Simulation summary

| compound | system | functional | remark | result |
|---|---|---|---|---|
| bare Ge(100), with buckled dimers (p(2×2)) | reaction MoO2Cl2 → MoO2Cl* + Cl* (dissociative adsorption), 1.28 nm² cell | transition-state theory on HSE06-D3(BJ)//r²SCAN+rVV10 | r2SCAN+rVV10 missed its lab check on barriers | log10 of the rate constant in s⁻¹ from the adsorbed state at 100 °C 9.7; log10 of the rate constant in s⁻¹ from the adsorbed state at 200 °C 10.4; log10 of the rate constant in s⁻¹ from the adsorbed state at 300 °C 10.8; log10 of the rate constant in s⁻¹ from the adsorbed state at 400 °C 11.1 |
| H-passivated Si(001)-2×1 | reaction Ga(CH3)3(g) + H* → Ga(CH3)2* + CH4(g) (exchange with a surface group; the two bonds swap partners) at a surface Si atom, computational cell spanning 2.36 nm^2 | transition-state theory on r²SCAN+rVV10 | not checked against measurements | log10 of the rate constant (s⁻¹) for reaction from the adsorbed state at 800 °C 7.1; log10 of the rate constant (s⁻¹) for reaction from the adsorbed state at 1000 °C 7.9 |
| hydroxylated α-Al2O3(0001), with 15.3 bridging OH per nm² | reaction O-H* + Ti(OiPr)4 → O-Ti(OiPr)3* + iPrOH (first ligand exchange), 1.37 nm² cell | transition-state theory on ωB97M-V//r²SCAN+rVV10 | r2SCAN+rVV10 missed its lab check on barriers | log10 of the rate constant in s⁻¹ from the adsorbed state at 100 °C -0.1; log10 of the rate constant in s⁻¹ from the adsorbed state at 200 °C 2.6; log10 of the rate constant in s⁻¹ from the adsorbed state at 300 °C 4.4; log10 of the rate constant in s⁻¹ from the adsorbed state at 400 °C 5.6 |
| Ag(111) at a terrace loading of 0.9 Br/nm² | etch step *AgBr + *Br → AgBr2(g) (the Ag is an adatom, and takes Br from the terrace), in-plane supercell area: 1.15 nm2 | transition-state theory on rev-vdW-DF2//r²SCAN+rVV10 | not checked against measurements; the products lie above the transition state | log10 of the rate constant of the barrier-crossing step at 25 °C, with k in s⁻¹ 11.4; log10 of the rate constant of the barrier-crossing step at 250 °C, with k in s⁻¹ 11.8; log10 of the rate constant of the barrier-crossing step at 600 °C, with k in s⁻¹ 12.1 |
| otherwise H-covered Si(001)-2×1, with one P atom in the nearest like top site that isn't bonded to the site | reaction Si2H6(g) → SiH3* + SiH3* (dissociative adsorption) at the two atoms of one dimer (bare Si and bare Si), no H on P, 2.36 nm² cell | transition-state theory on HSE06-D3(BJ)//r²SCAN+rVV10 | r2SCAN+rVV10 missed its lab check on barriers | log10 of the rate constant in s⁻¹ from the adsorbed state at 800 °C 10.2; log10 of the rate constant in s⁻¹ from the adsorbed state at 1000 °C 10.6 |
| H-terminated Si0.5Ge0.5(100)-(2×1) with one H per dimer atom | reaction Si-H* + TiCl4 → Si-TiCl3* + HCl (ligand exchange on a hydrogen-ended surface), 1.22 nm² simulation cell | transition-state theory on rev-vdW-DF2//r²SCAN+rVV10 | not checked against measurements; one random arrangement of the alloy | log10 of the rate constant in s⁻¹ from the adsorbed state at 300 °C 0.5; log10 of the rate constant in s⁻¹ from the adsorbed state at 400 °C 2.3 |
| clean GaSb(110) | reaction Be (adatom) + Ga (top layer) → Be (top layer) + Ga (adatom) (an adatom's exchange into the top layer), 1.58 nm² cell | transition-state theory on RPBE//r²SCAN+rVV10 | not checked against measurements | log10 of k in 1/s for the activated step at a temperature of 400 °C 11.9; log10 of k in 1/s for the activated step at a temperature of 550 °C 12.0; log10 of k in 1/s for the activated step at a temperature of 700 °C 12.1 |
| monoclinic ZrO2(-111) with a bridging hydroxyl coverage of 4.5 OH/nm² | reaction O-H* + (O)2Zr(NMe2)2* → (O)3Zr(NMe2)* + HNMe2 (later ligand exchange; following O-H* + Zr(NMe2)4 → O-Zr(NMe2)3* + HNMe2 and then O-H* + O-Zr(NMe2)3* → (O)2Zr(NMe2)2* + HNMe2; the grafted Zr is bonded to four O of the surface), 1.33 nm² simulation cell | transition-state theory on r²SCAN+rVV10 | this method missed its lab check on barriers; may be largely strain; the products lie above the transition state | log k (base 10, s⁻¹) relative to an intermediate as the starting state, T = 100 °C 4.0; log k (base 10, s⁻¹) relative to an intermediate as the starting state, T = 200 °C 5.8; log k (base 10, s⁻¹) relative to an intermediate as the starting state, T = 300 °C 6.9; log k (base 10, s⁻¹) relative to an intermediate as the starting state, T = 400 °C 7.7 |
| amorphous InGaZnO4 with a surface OH concentration of 6.9 per nm² | reaction O-SnMe3* + H2O → O-SnMe2(OH)* + CH4 (co-reactant's ligand exchange; following O-H* + SnMe4 → O-SnMe3* + CH4; the grafted Sn is bonded to one O of the surface), 1.16 nm² simulation cell | transition-state theory on ωB97M-V//r²SCAN+rVV10 | r2SCAN+rVV10 missed its lab check on barriers; a lower path may exist; one patch of a glass that a learned potential made | log10 of the rate constant in s⁻¹ from the adsorbed state at 300 °C -2.7; log10 of the rate constant in s⁻¹ from the adsorbed state at 400 °C -0.4 |
| Al(111) with 0.9 Br per nm² on its terrace | etch step *AlBr + *Br → AlBr2(g) (the Al is an adatom, and takes Br from the terrace), 1.10 nm² cell | transition-state theory on r²SCAN+rVV10 | not checked against measurements; the products lie above the transition state; the saddle may be that of another motion | log10 of the rate constant of the barrier-crossing step at 25 °C, with k in s⁻¹ 11.7; log10 of the rate constant of the barrier-crossing step at 250 °C, with k in s⁻¹ 12.0; log10 of the rate constant of the barrier-crossing step at 600 °C, with k in s⁻¹ 12.2 |
| amorphous SiO2 with a surface OH concentration of 4.1 per nm² | reaction O-H* + SiH3(NEt2) → O-SiH3* + HNEt2 (first ligand exchange), 1.45 nm² simulation cell | transition-state theory on ωB97M-V//r²SCAN+rVV10 | r2SCAN+rVV10 missed its lab check on barriers; one patch of a glass that a learned potential made; the products lie above the transition state | log k (base 10, s⁻¹) relative to an intermediate as the starting state, T = 100 °C 9.2; log k (base 10, s⁻¹) relative to an intermediate as the starting state, T = 200 °C 9.8; log k (base 10, s⁻¹) relative to an intermediate as the starting state, T = 300 °C 10.2; log k (base 10, s⁻¹) relative to an intermediate as the starting state, T = 400 °C 10.5 |
| adsorbate-free Mo(110) | reaction AlMe2(OiPr) → AlMe(OiPr)* + Me* (dissociative adsorption), 1.12 nm² simulation cell | transition-state theory on r²SCAN+rVV10 | this method missed its lab check on barriers; a higher saddle may lie on the way; the saddle covers only a later part of the step | decadic logarithm of the kinetic constant in 1/s from the starting configuration of the reaction path at 100 °C 11.9 |